Calculated properties

Crystal	Symmetry	System	Theory	Small-strain longitudinal modulus [GPa]
LiTaO3	R3c	LiNbO3-type structure, in uniaxial strain normal to (0001), lateral lattice held	r²SCAN	291